Calculated properties

r²SCAN predicts that an O atom (bonded to 3 In and 1 Ga; to 2 In and 1 Ga without the defect; 3.66 Å from the defect) at interstitial H (charge -1; as a hydroxyl; nearest metals In at 2.4 Å, Zn at 2.5 Å, Ga at 2.6 Å, Zn at 2.9 Å and In at 3.0 Å) in InGaZnO4 in the amorphous state (remark: not checked against measurements; a learned potential made the glass; the structure isn't a minimum in HSE06; it may ionize in a larger cell; metals trap two of the electrons, and in HSE06 such forms are almost never as stable as charge +1; without the cell's charged background, about 0.2 eV higher per unit of positive charge; with the core hole its sign may differ) has an initial-state O 1s binding-energy shift (relative to its element's mean in the defect-free film) of 0.48 eV and an initial-state O 1s binding-energy shift (relative to the same atom without the defect) of 0.78 eV.